Computed values

| formula | symmetry | system | method | remark | result |
|---|---|---|---|---|---|
| Co8Sn(101) surface | I4/mmm | 9.7 Å film | DFT (PBEsol) | - | density of states within about 0.2 eV of the Fermi energy 1.046 states/eV per atom; electron spin polarization in an energy window around EF -62.58 %; largest on-site spin moment 1.789 μ_B |
| ScHfTi2Sb2(100) surface | I4mm | 5.9 Å film | HSE06 hybrid DFT | - | density of states within about 0.2 eV of the Fermi energy 0.920 states/eV per atom |
| Zr2Ni7(001) surface | C2/m | 17.9 Å film | DFT (PBEsol) | - | density of states within about 0.2 eV of the Fermi energy 1.003 states/eV per atom |
| Co8Al | I4/mmm | (101) surface, 9.4 Å film | BLYP | - | density of states within about 0.2 eV of the Fermi energy 1.094 states/eV per atom; electron spin polarization in an energy window around EF -62.53 %; largest on-site spin moment 1.764 μ_B |
| ZrTiAs2 | P-3m1 | (11-20) surface, 5.5 Å film | DFT (PBEsol) | - | density of states within about 0.2 eV of the Fermi energy 0.598 states/eV per atom |
| V7Co6 | - | (10-11)-oriented film, about 8 Å thick, with Ni for the outermost Co | DFT (PBEsol) | doubtful: the cells may differ in a second way, such as a distortion that only some of them made, so their differences needn't come from the stated change | density of states within about 0.2 eV of the Fermi energy 1.369 states/eV per atom; electron spin polarization in an energy window around EF -6.56 %; largest on-site spin moment 1.145 μ_B |
| MnFe4 | I4/mmm | - | OFR2 | - | density of states within about 0.2 eV of the Fermi energy 0.820 states/eV per atom; electron spin polarization in an energy window around EF 46.48 %; largest on-site spin moment 2.319 μ_B |
| La5Ir2Zn5 | - | (100)-oriented film, about 12 Å thick (on the ordered crystal's own axes), with Sm for the outermost La | DFT (PBEsol) | - | density of states within about 0.2 eV of the Fermi energy 1.624 states/eV per atom; electron spin polarization in an energy window around EF 48.91 %; largest on-site spin moment 5.730 μ_B |
| EuPd3 | - | (111)-oriented film, about 7 Å thick | DFT (PBEsol) | - | density of states within about 0.2 eV of the Fermi energy 2.745 states/eV per atom; electron spin polarization in an energy window around EF 79.94 %; largest on-site spin moment 6.617 μ_B |
| ScHf5C6 | C2/m | (010) surface, 14.7 Å film | DFT (PBEsol) | - | density of states within about 0.2 eV of the Fermi energy 0.321 states/eV per atom |
| MgZr6Bi2 | P-62m | (10-10) surface, 6.7 Å film | r2SCAN+SOC | - | density of states within about 0.2 eV of the Fermi energy 1.323 states/eV per atom |
| CaMgY2(110) surface | P4/mmm | 10.6 Å film | rev-vdW-DF2 | - | density of states within about 0.2 eV of the Fermi energy 1.570 states/eV per atom |
| Ta4Nb3 | R-3m | - | r2SCAN+SOC | - | density of states within about 0.2 eV of the Fermi energy 1.312 states/eV per atom |
| Sc5Co4Pd(110) surface | P4/mmm | 4.3 Å film | EV93 | - | density of states within about 0.2 eV of the Fermi energy 1.097 states/eV per atom |
| Nb3PdS6(11-20) surface | R-3 | 11.6 Å film | r2SCAN+D3(BJ) | - | density of states within about 0.2 eV of the Fermi energy 0.378 states/eV per atom |
| EuRu2As2 | - | (101)-oriented film, about 8 Å thick | HSE06 hybrid DFT | - | density of states within about 0.2 eV of the Fermi energy 0.379 states/eV per atom; electron spin polarization in an energy window around EF 36.68 %; largest on-site spin moment 6.976 μ_B |
| HfNi2As2(11-20) surface | P-3m1 | 3.9 Å film | MS1 | - | density of states within about 0.2 eV of the Fermi energy 0.543 states/eV per atom |
| Ti3IrCo2(10-10) surface | P-3m1 | 3.7 Å film | BEEF-vdW | - | density of states within about 0.2 eV of the Fermi energy 0.892 states/eV per atom; largest on-site spin moment 0.001 μ_B |
| Ba3SrPt3(11-20) surface | R-3 | 9.3 Å film | DFT-LDA | - | density of states within about 0.2 eV of the Fermi energy 0.547 states/eV per atom |
| Y2NiGe6(010) surface | Amm2 | 7.9 Å film | optPBE-vdW | doubtful | density of states within about 0.2 eV of the Fermi energy 0.425 states/eV per atom |
| Mg2TiAu3 | P4/mmm | - | r2SCAN meta-GGA | - | density of states within about 0.2 eV of the Fermi energy 0.464 states/eV per atom; electron spin polarization in an energy window around EF 15.35 %; largest on-site spin moment 0.937 μ_B |
| In3AsS2 | Immm | - | r2SCAN+SOC | - | density of states within about 0.2 eV of the Fermi energy 0.251 states/eV per atom |
| WCo5 | P-62m | - | HSE06 hybrid DFT | doubtful: the cells may be in different spin or electronic states, so their differences needn't come from the stated change | density of states within about 0.2 eV of the Fermi energy 0.426 states/eV per atom; electron spin polarization in an energy window around EF 18.45 %; largest on-site spin moment 1.895 μ_B |
| NbRh4Al5(110) surface | P4/mmm | 4.2 Å film | HISS | doubtful: the k-mesh, or the interpolation on it, may be too coarse | density of states within about 0.2 eV of the Fermi energy 0.300 states/eV per atom |